Calculated properties

compound	symmetry	system	method	remark	result
reaction TaFCl4⁺(g) → TaFCl3(g) + Cl⁺(g)	-	-	ωB97M-V//ωB97X-D3(BJ)	not checked against measurements	energy of dissociation at 0 K 6.24 eV
regular-density glassy SiO2 (structure created by bond switching)	-	one CO molecule, lowest-energy site in one cell, centered 3.26 Å from the nearest atom of the pristine glass, shortest contact C–O 3.13 Å	r²SCAN on r²SCAN+rVV10 geometries	not checked against measurements; the glass is a bond-switching model	incorporation energy E_inc (free-gas reference, negative means bound) -0.11 eV
4H-SiC	-	(V_{Si} + V_{C}) complex, hk configuration, C(h) and Si(k) sites, total magnetic moment 0 μ_B for q = -2 and 1 μ_B for q = -3	HISS	such barriers missed their lab check, and real ones can be far lower	classical barrier for electron capture at charge state -2 (configuration-coordinate diagram) 0.03 eV; electron capture barrier from Marcus theory (initial charge state -2) 0.03 eV
bare, unpassivated NiSi(010) (space group No. 62, Pnma setting, b shortest)	-	C atom (bonded to 3 H and Al) of intact adsorbed AlMe3, surface concentration Γ = 0.89 nm⁻²	r²SCAN ΔSCF on r²SCAN+rVV10 geometries	not checked against measurements; the thin slab distorts; the surface is metastable, as it has a lower form; at best metastable, as a reacted form is lower	shift in C 1s binding energy from that of C bonded to 3 H and Al in gaseous trimethylaluminum (TMA), after adding the surface's pre-adsorption work function -1.35 eV; initial-state part of the C 1s shift (relative to C bonded to 3 H and Al in gaseous AlMe3, after adding the adsorbate-free surface's work function) 0.50 eV; final-state (screening) part of the C 1s shift (relative to C bonded to 3 H and Al in gaseous AlMe3, after adding the adsorbate-free surface's work function) -1.85 eV
wurtzite GaN	P63mc	(N_{i} + N_{i}) complex, q = +2, point group Cs	RPBE at r²SCAN's lattice	the defect has a further local mode, which wasn't calculated	shortest N–N bond length at the defect 1.290 Å
N-doped Σ19 (116)[1-10] symmetric tilt grain boundary in bcc Mo	-	Γ = 1/0.61 atoms/nm²	r2SCAN meta-GGA	not checked against measurements	solute segregation energy at the fracture surface, lowest-energy site of both surfaces, relative to an interstitial site in bulk Mo (negative means attraction to the surface) -3.08 eV
diamond cubic Si	Fd-3m	Al on Si's site next to Au on Si's site, charge +1, spin 1/2, about Cs symmetry, nucleus: Si with 3 Si at 2.33 to 2.37 Å and 1 Au at 2.45 Å, 4.12 Å from the atom with the most spin, mean of 2 alike	PBEsol on HSE06 geometries	-	net unpaired spin inside the atomic Voronoi polyhedron 0.055 electrons
the reaction CHCHCHCHC(C)O* + O* → CCHCHCHC(C)O* + OH* on Ir(211)	-	-	rev-vdW-DF2	a much lower path may exist	d(C–H) at the transition state for the bond being cleaved 1.43 Å; H-O separation at the saddle point for the nascent bond 1.19 Å; ν_imag of the transition state (magnitude, slab frozen) 1348 cm⁻¹; Q_ads^TS (Bader, net) -1.31 e; E_ZPE(TS) − E_ZPE(IS) -0.14 eV